First-principles data

Within r²SCAN+rVV10, benzotriazole adsorbed on amorphous SiO2 with 4.1 F per nm² (adsorbed without dissociation, 0.69/nm²) (remark: not checked against measurements; one small patch, and a learned potential made the glass; the surface is metastable, as it has a lower form) is found to have an Ead (negative values indicate attraction to the surface) of -0.84 eV.

Ta(NMe2)5 adsorbed on hydroxylated monoclinic HfO2(-111), with 2.3 terminal OH and 2.3 bridging OH per nm² (adsorbed without dissociation, 0.76/nm²) was studied in ωB97M-V//r²SCAN+rVV10 (remark: not checked against measurements; at best metastable, as a reacted form is lower in r2SCAN+rVV10), where its Ead (negative values indicate attraction to the surface) equals -1.62 eV.

Within RPBE-D3//r²SCAN+rVV10, imidazole adsorbed on Si(100)-(2×1), with one H on each dimer atom (adsorbed without dissociation, 0.85/nm²) (remark: not checked against measurements) is found to have an Ead (negative values indicate attraction to the surface) of -0.29 eV.

clean anatase TiO2(101) with adsorbed NH3 (adsorbed without dissociation, 0.86/nm²) was studied in rev-vdW-DF2//r²SCAN+rVV10, where its Ead (negative values indicate attraction to the surface) equals -1.16 eV.

Within rev-vdW-DF2, cyclo[CH(SiI3)CHCHCHCH] adsorbed on Si-terminated CoSi2(111) (remark: this method missed its lab check) is found to have an adsorption energy, with more negative values meaning stronger binding of -1.14 eV and a formation energy referenced to gas-phase HI, SiH4, CH4 and H2 of 2.67 eV.

Within ωB97M-V//r²SCAN+rVV10, MgCp2 adsorbed on hydroxylated α-Al2O3(0001), with 15.3 bridging OH per nm² (adsorbed without dissociation, 0.73/nm²) (remark: not checked against measurements; partly dissociated, with a bond stretched by over 18%) is found to have an Ead (negative values indicate attraction to the surface) of -0.83 eV.

Within vdW-DF2, acetic acid adsorbed on Ru(0001), with a full layer of H in fcc hollows (adsorbed without dissociation, 0.99/nm²) (remark: not checked against measurements) is found to have an Ead (negative values indicate attraction to the surface) of -0.30 eV.

Within rev-vdW-DF2, the CH3CHCO adsorbate on Co(0001) (remark: this method missed its lab check) is found to have an adsorption energy, with more negative values meaning stronger binding of -1.63 eV and a formation energy referenced to gas-phase CH4, H2O and H2 of 2.89 eV.

Within HSE06-D3//r²SCAN+rVV10, SiMe3(OEt) adsorbed on Si0.5Ge0.5(100)-(2×1), with one H on each dimer atom (adsorbed without dissociation, 0.82/nm²) (remark: not checked against measurements; one random arrangement of the alloy) is found to have an Ead (negative values indicate attraction to the surface) of -0.56 eV.

atomic F adsorbed on Mo(110) was studied in r²SCAN+rVV10//rev-vdW-DF2 (remark: the same calculation in rev-vdW-DF2 missed its lab check), where its adsorption energy, with more negative values meaning stronger binding equals -5.14 eV and its formation energy referenced to gas-phase HF and H2 equals -1.47 eV.

hexafluorobutadiene adsorbed on β-Si3N4(0001) with 6.0 F and 6.0 NH per nm² (adsorbed without dissociation, 0.67/nm²) was studied in RPBE-D3//r²SCAN+rVV10 (remark: not checked against measurements), where its Ead (negative values indicate attraction to the surface) equals -0.35 eV.